DFT results

According to PBEsol, the band of the Si-P stretch of PH2 bonded to Si (mixed with the motion of the slab's own bonds; one mode per cell) at the reacting site after the step PH3(g) → PH2* + H* (at two bonded surface atoms (bare Si and bare Si)) on otherwise H-covered Si(110) (1.3 nm² cell) (remark: not checked against measurements; the product may have lower forms; rough, from few k-points) has an IR band intensity per simulation cell (sum over both field directions parallel to the surface) of 6.2 km/mol.